DFT results

Q: What does PBEsol give for 9R-barium germanate (R-3m, #166)?
A: The calculated smallest direct gap is 2.206 eV.

Task: estimate the GAM result for alpha-carbon monoxide (P2_13, #198).
Answer: calculated smallest direct gap 6.055 eV